Calculated properties

[HSE06] SrMg2Rh2 (space group I4/mmm): energy of formation = -0.4 eV per atom
[SevenNet-0 (machine-learned potential)] Cu3Ag6Pd3Sn4 (space group Cm): energy of formation = -0.1 eV per atom